{"formula": "orthorhombic MnFe2Co", "sg": "Immm, no. 71", "xc": "DFT (PBEsol)", "DOS near EF (about ±0.2 eV) [states/eV per atom]": 0.999, "Fermi velocity averaged over the Fermi surface [10⁵ m/s]": 2.831, "spin polarisation near the Fermi level [%]": 27.64, "largest on-site spin moment [μB]": 2.093, "direction-averaged Drude plasma frequency [eV]": 5.075, "direction-averaged ρλ [10⁻¹⁶ Ω m²]": 7.355}
{"formula": "orthorhombic Ni3Cu3Sn2", "sg": "Amm2, no. 38", "case": "+2.4% biaxial strain in the (100) plane", "xc": "LAK", "DOS near EF (about ±0.2 eV) [states/eV per atom]": 0.556, "energy difference ΔE with respect to the unstrained lattice [meV per atom]": 7.961, "average in-plane normal stress (+ tensile, − compressive) [GPa]": 4.111}